When the reaction [C6H6N]* + Hf(MeCp)2Me(OMe) → Me* + [C6H6N]Hf(MeCp)2(OMe) (Hf(MeCp)2Me(OMe) = methoxo(methyl)bis(methylcyclopentadienyl)hafnium) at a full inhibitor layer of aniline (bound by aniline + OH* → C6H6N* + H2O; 4.2 per nm²), less one molecule per cell, on amorphous HfO2 with 6.7 OH per nm² (1.19 nm² cell, gas at 10 Pa) is calculated with transition-state theory on optB88-vdW//r²SCAN+rVV10 (remark: not checked against measurements; one patch of a glass that a learned potential made; with estimated vibrations), the log10 of the rate constant from the adsorbed state in s⁻¹ at 250 °C is -11.1.
When the reaction WCl5 → WCl4* + Cl* on amorphous Al2O3 surface with an OH density of 7.2 nm⁻² (1.11 nm² slab cell, gas phase at 10 Pa) is calculated with transition-state theory on HSE06-D3(BJ)//r²SCAN+rVV10 (remark: r2SCAN+rVV10 missed its lab check on sticking probabilities; a higher saddle may lie on the way; an unconfirmed saddle; includes a surface proton's move; one patch of a glass that a learned potential made; other bonds change too; the adsorbed molecule has a nearly broken bond; the slab has a lower form; with estimated vibrations), the log10 of the rate constant from the adsorbed state in s⁻¹ at 250 °C is 9.3.
When the reaction O-[C5H13O2Si]* + Hf(MeCp)2Me(OMe) → O-Hf(MeCp)2(OMe)* + [C5H13O2Si]Me (Hf(MeCp)2Me(OMe) = methoxo(methyl)bis(methylcyclopentadienyl)hafnium) at a full inhibitor layer of trimethoxy(propyl)silane (bound by Si(nPr)(OMe)3 + H* → SiC5H13O2* + CH4O; 2.8 per nm²), less one molecule per cell, on amorphous SiO2 surface with an OH density of 4.1 nm⁻² (1.45 nm² slab cell, gas phase at 10 Pa) is calculated with transition-state theory on rev-vdW-DF2//r²SCAN+rVV10 (remark: not checked against measurements; a spectator ligand has slipped on or left its metal; an unconfirmed saddle; one patch of a glass that a learned potential made; the slab has a lower form; with estimated vibrations), the log10 of the rate constant from the adsorbed state in s⁻¹ at 250 °C is -11.4.
When the reaction [C4H9S]* + Mo(PhEt)2 → [C4H9S]Mo(PhEt)* + PhEt (Mo(PhEt)2 = bis(ethylbenzene)molybdenum) at a full inhibitor layer of butanethiol (bound by BuSH → C4H9S* + ½ H2; 5.9 per nm²) on Mo(110) (clean surface) (1.54 nm² slab cell, gas phase at 10 Pa) is calculated with transition-state theory on optB88-vdW//r²SCAN+rVV10 (remark: not checked against measurements; from a constrained structure, not a true saddle; its electronic state is in doubt; with estimated vibrations), the log10 of the rate constant from the adsorbed state in s⁻¹ at 250 °C is -63.2.
We ran transition-state theory on HSE06-D3(BJ)//r²SCAN+rVV10 on the reaction MoCl5 → MoCl4* + Cl* at a full inhibitor layer of acetic acid (bound by AcOH + OH* → C2H3O2* + H2O; 4.5 per nm²), less one molecule per cell, on m-ZrO2(-111) hydroxylated with 4.5 bridging OH nm⁻² (1.33 nm² slab cell, gas phase at 10 Pa) (remark: not checked against measurements; a higher saddle may lie on the way; an unconfirmed saddle; with estimated vibrations) and found that its log10 of the rate constant from the adsorbed state in s⁻¹ at 400 °C is 7.8.
We ran transition-state theory on rev-vdW-DF2//r²SCAN+rVV10 on the reaction O-H* + Ru(EtCp)2 → O-Ru(EtCp)* + EtCpH (Ru(EtCp)2 = bis(ethylcyclopentadienyl)ruthenium) at a full inhibitor layer of butanethiol (bound by BuSH + OH* → C4H9S* + H2O; 2.7 per nm²) on amorphous TiO2 surface with an OH density of 4.1 nm⁻² (1.46 nm² slab cell, gas phase at 10 Pa) (remark: not checked against measurements; an unconfirmed saddle; one patch of a glass that a learned potential made; with estimated vibrations) and found that its log10 of the rate constant from the adsorbed state in s⁻¹ at 250 °C is -10.0.
When the reaction N-H* + HfCp2Cl2 → N-Hf(C5H5)2Cl* + HCl (HfCp2Cl2 = dichlorobis(cyclopentadienyl)hafnium) at a full inhibitor layer of acetylacetone (enol) (bound by Hacac + NH2* → C5H7O2* + NH3; 3.4 per nm²) on amorphous Si3N4 with 4.3 NH2 and 4.3 NH per 100 Å² of surface (1.16 nm² slab cell, gas phase at 10 Pa) is calculated with transition-state theory on rev-vdW-DF2//r²SCAN+rVV10 (remark: not checked against measurements; from a constrained structure, not a true saddle; its edge-sharing tetrahedra may be unusually reactive; one patch of a glass that a learned potential made; the slab has a lower form; with estimated vibrations), the log10 of the rate constant from the adsorbed state in s⁻¹ at 250 °C is -74.1.
We ran transition-state theory on rev-vdW-DF2//r²SCAN+rVV10 on the reaction HfCp(NMe2)3 → C11H22HfN3* + H* (by C-H scission; HfCp(NMe2)3 = (cyclopentadienyl)tris(dimethylamido)hafnium) at a full inhibitor layer of butylphosphonic acid (bound by BuPO3H2 → PC4H10O3* + ½ H2; 5.4 per nm²), less one molecule per cell, on W(110) (clean surface) (1.48 nm² slab cell, gas phase at 10 Pa) (remark: not checked against measurements; from a constrained structure, not a true saddle; the reference layer relaxed to a lower form; with estimated vibrations) and found that its log10 of the rate constant from the adsorbed state in s⁻¹ at 250 °C is -50.3.
We ran transition-state theory on optB88-vdW//r²SCAN+rVV10 on the reaction Ru(PhEt)(Et-chd) → Ru(PhEt)* + Et-chd* (Ru(PhEt)(Et-chd) = (1-ethyl-1,4-cyclohexadiene)(ethylbenzene)ruthenium) at a full inhibitor layer of bis(dimethylamino)dimethylsilane (bound by SiMe2(NMe2)2 → SiC6H17N2* + ½ H2; 1.9 per nm²) on Ru(0001) (clean surface) (1.57 nm² slab cell, gas phase at 10 Pa) (remark: not checked against measurements; a higher saddle may lie on the way; from a constrained structure, not a true saddle; the inhibitors move aside, over an unknown barrier; with estimated vibrations) and found that its log10 of the rate constant from the adsorbed state in s⁻¹ at 250 °C is -15.7.
When the reaction [C2HN3]H* + RuO4 → [C2HN3]ORuO2(OH)* at a full inhibitor layer of 1,2,4-triazole (bound by triazole → C2H2N3* + ½ H2; 5.4 per nm²) on Cu(111) (clean surface) (1.48 nm² slab cell, gas phase at 10 Pa) is calculated with transition-state theory on rev-vdW-DF2//r²SCAN+rVV10 (remark: not checked against measurements; from a constrained structure, not a true saddle; with estimated vibrations), the log10 of the rate constant from the adsorbed state in s⁻¹ at 250 °C is -0.3.
We ran transition-state theory on HSE06-D3(BJ)//r²SCAN+rVV10 on the reaction O-H* + Ru(EtCp)2 → O-Ru(EtCp)* + EtCpH (Ru(EtCp)2 = bis(ethylcyclopentadienyl)ruthenium) at a full inhibitor layer of (dimethylamino)trimethylsilane (bound by SiMe3(NMe2) + H* → SiC3H9* + C2H7N; 3.9 per nm²) on amorphous Ta2O5 with 4.7 OH per nm² (1.27 nm² cell, gas at 10 Pa) (remark: not checked against measurements; crowded by its periodic images; from a constrained structure, not a true saddle; one patch of a glass that a learned potential made; the slab has a lower form; with estimated vibrations) and found that its log10 of the rate constant from the adsorbed state in s⁻¹ at 250 °C is -56.9.
We ran transition-state theory on optB88-vdW//r²SCAN+rVV10 on the reaction Si-H* + Hf(NMe2)4 → Si-Hf(NMe2)3* + HNMe2 (Hf(NMe2)4 = tetrakis(dimethylamido)hafnium) at a full inhibitor layer of butylphosphonic acid (bound by BuPO3H2 + H* → PC4H10O3* + H2; 5.1 per nm²) on Si(100)-(2×1), with one H on each dimer atom (1.18 nm² cell, gas at 10 Pa) (remark: not checked against measurements; a surface atom is drawn up, over an unknown barrier; from a constrained structure, not a true saddle; its electronic state is in doubt; other bonds change too; with estimated vibrations) and found that its log10 of the rate constant from the adsorbed state in s⁻¹ at 250 °C is -50.0.
We ran transition-state theory on rev-vdW-DF2//r²SCAN+rVV10 on the reaction [C6H6N]* + SiH2I2 → I* + [C6H6N]SiH2I* at a full inhibitor layer of aniline (bound by aniline → C6H6N* + ½ H2; 4.5 per nm²), less one molecule per cell, on TiN (100), bare (1.78 nm² slab cell, gas phase at 10 Pa) (remark: not checked against measurements; with estimated vibrations) and found that its log10 of the rate constant from the adsorbed state in s⁻¹ at 400 °C is 3.5.
When the reaction SiMe3(NMe2) → SiMe3* + NMe2* (SiMe3(NMe2) = (dimethylamino)trimethylsilane) on bare WC(0001), ending in W (0.88 nm² slab cell, gas phase at 10 Pa) is calculated with transition-state theory on rev-vdW-DF2//r²SCAN+rVV10 (remark: this method missed its lab check on sticking probabilities; a higher saddle may lie on the way; a lower, reacted state exists; an unconfirmed saddle; with estimated vibrations), the log10 of the rate constant from the adsorbed state in s⁻¹ at 250 °C is 5.6.
We ran transition-state theory on optB88-vdW//r²SCAN+rVV10 on the reaction O-[C3H9Si]* + Ru(EtCp)2 → O-Ru(EtCp)* + [C3H9Si]EtCp (Ru(EtCp)2 = bis(ethylcyclopentadienyl)ruthenium) at a full inhibitor layer of (dimethylamino)trimethylsilane (bound by SiMe3(NMe2) + H* → SiC3H9* + C2H7N; 2.7 per nm²), less one molecule per cell, on amorphous WO3 with 4.1 OH per nm² (a model of tungsten's native oxide) (1.46 nm² cell, gas at 10 Pa) (remark: not checked against measurements; from a constrained structure, not a true saddle; one patch of a glass that a learned potential made; with estimated vibrations) and found that its log10 of the rate constant from the adsorbed state in s⁻¹ at 250 °C is -41.8.